Calculated properties

Sr2Ru3O8 (C2/m, no. 12) was studied in r2SCAN, where its shear modulus equals 30 GPa and its Young's modulus equals 85 GPa.
Within r2SCAN, ZrV (Fd-3m, no. 227) is found to have a shear modulus of 6 GPa and a Young's modulus of 18 GPa.